1. Hf2VWNi2Si6 (space group Cm): r²SCAN mass density 8.382 g cm⁻³, mean nearest-neighbour distance 2.473 Å, unit-cell parameter a 7.298 Å, b-axis length 7.289 Å, unit-cell edge length c 6.787 Å, conventional unit-cell parameter β 105.6 deg
2. Pd6RhMn (space group P4/mmm): GGA-PBEsol (remark: doubtful) mass density 11.50 g cm⁻³, mean nearest-neighbour distance 2.721 Å, unit-cell parameter a 5.452 Å, unit-cell edge length c 3.870 Å, mean distance d_avg of the 12 nearest atoms from the Mn site 2.726 Å
3. CuFe3O (space group Pm-3m): GGA-PBEsol mass density 7.727 g cm⁻³, mean nearest-neighbour distance 2.035 Å, unit-cell parameter a 3.759 Å, mean distance d_avg of the 2 nearest atoms from the Fe site 1.879 Å
4. SnTe2 (space group P63mc): r2SCAN+rVV10 mass density 6.492 g cm⁻³, mean nearest-neighbour distance 2.969 Å, unit-cell parameter a 4.159 Å, unit-cell edge length c 12.77 Å, mean distance d_avg of the 6 nearest atoms from the Sn site 2.971 Å
5. CrSbF6 (space group R-3): r²SCAN mass density 4.214 g cm⁻³, mean nearest-neighbour distance 1.952 Å, unit-cell parameter a 5.222 Å, unit-cell edge length c 14.41 Å, mean distance d_avg of the 6 nearest atoms from the Cr site 1.918 Å
6. AlCo2Hf (space group P4/mmm): r²SCAN mass density 9.898 g cm⁻³, mean nearest-neighbour distance 2.579 Å, unit-cell parameter a 6.033 Å, unit-cell edge length c 5.962 Å, mean distance d_avg of the 8 nearest atoms from the Hf site 2.615 Å
7. Ni2FeSb (space group Fm-3m): GGA-PBEsol (remark: not the ground state) mass density 9.432 g cm⁻³, mean nearest-neighbour distance 2.564 Å, unit-cell parameter a 5.922 Å, mean distance d_avg of the 8 nearest atoms from the Fe site 2.564 Å
8. AlInN2 (space group P3m1): r²SCAN mass density 5.450 g cm⁻³, mean nearest-neighbour distance 1.951 Å, unit-cell parameter a 3.309 Å, unit-cell edge length c 5.456 Å, avg. 1NN shell distance (In site) 2.098 Å
9. K3Tl2Br5 (space group I4/mmm): r²SCAN mass density 4.200 g cm⁻³, mean nearest-neighbour distance 3.311 Å, unit-cell parameter a 4.696 Å, unit-cell edge length c 33.19 Å, mean distance d_avg of the 6 nearest atoms from the Tl site 3.325 Å
10. TiSnO3 (space group Amm2): r²SCAN mass density 5.614 g cm⁻³, mean nearest-neighbour distance 1.923 Å, unit-cell parameter a 3.836 Å, b-axis length 5.648 Å, unit-cell edge length c 5.859 Å, avg. 1NN shell distance (Sn site) 2.181 Å
11. IrMnHfGe (space group F-43m): r²SCAN mass density 14.15 g cm⁻³, mean nearest-neighbour distance 2.668 Å, unit-cell parameter a 6.161 Å, mean distance d_avg of the 8 nearest atoms from the Hf site 2.668 Å
12. C7H4I2O (space group P21): HSE06+D3 mass density 2.737 g cm⁻³, mean nearest-neighbour distance 1.304 Å, unit-cell parameter a 4.233 Å, b-axis length 15.34 Å, unit-cell edge length c 6.691 Å, conventional unit-cell parameter β 89.34 deg
13. Pd4V3Ta (space group P-1): r²SCAN mass density 10.66 g cm⁻³, mean nearest-neighbour distance 2.573 Å, unit-cell parameter a 6.204 Å, b-axis length 6.299 Å, unit-cell edge length c 6.825 Å
14. MnNb2 (space group I4/mmm): r²SCAN mass density 8.552 g cm⁻³, mean nearest-neighbour distance 2.664 Å, unit-cell parameter a 3.108 Å, unit-cell edge length c 9.676 Å, mean distance d_avg of the 14 nearest atoms from the Nb site 2.919 Å
15. MoRb2OCl5 (space group I4mm): HSE06 mass density 2.953 g cm⁻³, mean nearest-neighbour distance 2.506 Å, unit-cell parameter a 7.207 Å, unit-cell edge length c 9.962 Å, mean distance d_avg of the 12 nearest atoms from the Rb site 3.589 Å
16. Ca2Sb2O7 (space group P21): r²SCAN mass density 5.124 g cm⁻³, mean nearest-neighbour distance 2.012 Å, unit-cell parameter a 7.664 Å, b-axis length 5.519 Å, unit-cell edge length c 13.49 Å, conventional unit-cell parameter β 98.19 deg
17. TaNb2Se6H3 (space group Cc): HSE06+D3 mass density 6.998 g cm⁻³, mean nearest-neighbour distance 2.286 Å, unit-cell parameter a 5.876 Å, b-axis length 10.18 Å, unit-cell edge length c 13.53 Å, conventional unit-cell parameter β 98.33 deg
18. Al8Co2Ni2W3Ru (space group Fmmm): r²SCAN mass density 8.729 g cm⁻³, mean nearest-neighbour distance 2.500 Å, unit-cell parameter a 5.998 Å, b-axis length 11.28 Å, unit-cell edge length c 12.42 Å, mean distance d_avg of the 14 nearest atoms from the Co site 2.680 Å
19. Ca4Al4P4CN3 (space group I4mm): GGA-PBEsol mass density 2.920 g cm⁻³, mean nearest-neighbour distance 2.031 Å, unit-cell parameter a 5.341 Å, unit-cell edge length c 17.79 Å, mean distance d_avg of the 4 nearest atoms from the Al site 2.498 Å
20. Co3V (space group I4/mmm): GGA-PBEsol mass density 8.944 g cm⁻³, mean nearest-neighbour distance 2.456 Å, unit-cell parameter a 3.473 Å, unit-cell edge length c 7.010 Å, mean distance d_avg of the 12 nearest atoms from the V site 2.463 Å
21. Zr6NiGe2 (space group P-62m): r²SCAN mass density 7.037 g cm⁻³, mean nearest-neighbour distance 2.766 Å, unit-cell parameter a 7.546 Å, unit-cell edge length c 3.595 Å, mean distance d_avg of the 9 nearest atoms from the Ge site 2.896 Å
22. LuNiF5 (space group C2/c): r²SCAN mass density 5.638 g cm⁻³, mean nearest-neighbour distance 2.004 Å, unit-cell parameter a 8.854 Å, b-axis length 6.494 Å, unit-cell edge length c 7.391 Å, conventional unit-cell parameter β 114.4 deg
23. hcp Ar (space group P63/mmc): HSE06+D3 mass density 1.564 g cm⁻³ [expt.: Ar (solid, Fm-3m): density 1636 kg/m³ (solid)]
24. Sb2AlPAs2 (space group P3m1), at a pressure of 3 GPa: r²SCAN mass density 4.593 g cm⁻³, mean nearest-neighbour distance 2.517 Å, mean distance d_avg of the 4 nearest atoms from the Sb site 2.823 Å